Simulation summary

Within r2SCAN+rVV10, the reaction Y-O-H* + SiH3(NiPr2) → Y-O-SiH3* + HNiPr2 (next cycle's ligand exchange; following O-H* + YCp3 → O-Y(C5H5)2* + CpH and then O-Y(C5H5)2* + H2O → O-Y(C5H5)(OH)* + CpH and then O-Y(C5H5)(OH)* + H2O → O-Y(OH)2* + CpH; the grafted Y is bonded to three O and one OH of the surface) on α-cristobalite SiO2(101) with 4.9 single silanols per nm² (1.63 nm² cell) (remark: a surface group had already gained or lost an atom, unlike in the equation; the reference surface relaxed to a lower form; the starting fragment isn't quite the equation's) is found to have a TS bond length of the new H-N bond of 1.40 Å, a TS bond length of the new Si-O bond of 1.69 Å, a saddle-point distance R(O···H) of the bond broken in the reaction of 1.17 Å, a saddle-point distance R(Si···N) of the bond broken in the reaction of 2.03 Å and a lower bound on the magnitude of the TS imaginary frequency of 1168 cm-1.
The reaction O-H* + Zr(NEt2)4 → O-Zr(NEt2)3* + HNEt2 (first ligand exchange) on (-111) surface of monoclinic ZrO<sub>2</sub>, hydroxylated with 4.5 bridging OH per nm² (1.33 nm² surface cell) was studied in r2SCAN+rVV10, where its TS bond length of the new H-N bond equals 1.42 Å, its TS bond length of the new Zr-O bond equals 2.17 Å, its saddle-point distance R(O···H) of the bond broken in the reaction equals 1.11 Å, its saddle-point distance R(Zr···N) of the bond broken in the reaction equals 2.28 Å and its lower bound on the magnitude of the TS imaginary frequency equals 600 cm-1.